{"formula": "Zr2Ga3", "sg": "Fdd2", "xc": "r²SCAN+rVV10", "bulk modulus [GPa]": 125}